Simulation summary

Crystal, Case, Theory, Remark, Atoms-in-molecules (AIM) charge on the Al undergoing attack [e], Bader charge on the leaving O atom [e], Bader charge of the bromine from the molecule [e], q_Bader(transferred H) [e]
a-Al2SiO5, "reaction Al-O + HBr → Al-Br + H-O of one molecule with one Al-O bond, single 2.09 Å bond chosen for a low TS, attacked Al in AlO_5 coordination, leaving O in OSi_1Al_2 coordination with angles of 92° and 132° to the bond, in the product", r2SCAN+rVV10, a learned potential made the glass, 2.49, -1.52, -0.73, 0.62